Simulation summary

crystal & symmetry & system & theory & remark & result \\
\hline
diamond cubic Si & Fd-3m & Mn on Si's site, charge +1, 2 unpaired electrons, no free-carrier scattering, 1e20 defects/cm³ & HSE06 (partly with r2SCAN force constants) + T-matrix and Boltzmann transport & the same calculation in r2SCAN missed its lab check on dopants that give free carriers; leaves out scattering by the defect's spin or reorientation; from a small supercell, whose images affect the defect strongly & mean inverse phonon lifetime at 1 THz from defect-induced force-constant changes alone 0.25 ns⁻¹; mean inverse phonon lifetime at 1.5 THz from defect-induced force-constant changes alone 1.5 ns⁻¹; mean inverse phonon lifetime at 2 THz from defect-induced force-constant changes alone 6.1 ns⁻¹; mean inverse phonon lifetime at 3 THz from defect-induced force-constant changes alone 250 ns⁻¹; mean inverse phonon lifetime at 4 THz from defect-induced force-constant changes alone 130 ns⁻¹; mean inverse phonon lifetime at 6 THz from defect-induced force-constant changes alone 110 ns⁻¹ \\
F at the asymmetric 60° grain boundary (-9 3 4)/(-5 -1 20) in C11b MoSi2 & - & lowest arrangement found, 3.32 solute atoms per nm² & DFT (PBEsol) & not checked against measurements; the solute changed the boundary's structure; counted from an added atom in the bulk, though it's lower there on a host's site; may not be converged with the cell's size; a lower structure may exist & segregation energy from an interstitial site in bulk MoSi2 (negative if bound) (mean per solute atom) -4.41 eV \\
α-quartz O$_{2}$Si & - & P$_\text{Si}$–Sn$_\text{Si}$ pair, net spin 1 μB at charge 0 and 0 μB at charge -1, in a metastable form at charge 0 & HSE06 + one-dimensional multiphonon theory & one vibration describes it poorly; such values missed their lab check badly, and real capture can be far faster & electron trapping cross-section at 300 K, direct multiphonon mechanism, trap charge 0 before capture 1e-16 cm²; electron trapping cross-section at 150 K, direct multiphonon mechanism, trap charge 0 before capture 9.4e-17 cm²; electron trapping cross-section at 450 K, direct multiphonon mechanism, trap charge 0 before capture 1.3e-16 cm²; direct multiphonon rate coefficient for electron capture at T = 300 K into the defect with initial charge q = 0 1.7e-09 cm³/s; E$_{σ}$ for electron capture near 300 K, initial charge state q = 0 0.01 eV \\
wurtzite GaN & P6$_{3}$mc & B$_\text{Ga}$–Fe$_\text{Ga}$ pair, in its lowest form at each charge & HSE06 hybrid DFT & not checked against measurements & ε(+1/0) − E$_{VBM}$ at ΔV/V = -1.5% (hydrostatic) 0.161 eV; ε(+1/0) − E$_{VBM}$ at ΔV/V = +1.5% (hydrostatic) 0.377 eV; defect level E(+1/0) − E$_{v}$, (001) biaxial strain of +2% 0.487 eV; CTL (+1/0) from the valence band edge at -1% strain, [100] uniaxial loading, most favourable orientation 0.221 eV; CTL (+1/0) from the valence band edge at +1% strain, [100] uniaxial loading, most favourable orientation 0.317 eV \\